| crystal | space group | case | theory | remark | result |
|---|---|---|---|---|---|
| Ge3SSeTe | Cm, No. 8 | (010) slab, slab thickness = 5.9 Å | GGA-PBEsol | - | surface formation energy 0.43 J/m^2 |
| UFe8Al4 | C2/m, No. 12 | neutral vacancy on the iron sublattice (V_Fe) (site 1 of 2), 26 atoms per supercell | r2SCAN meta-GGA | doubtful | density of states N(E) averaged over approximately EF ± 0.4 eV 0.739 states/eV per atom; spin polarization ratio near the Fermi energy -36.10 %; cell spin magnetic moment 26.77 Bohr magnetons; maximum local spin moment 2.550 Bohr magnetons |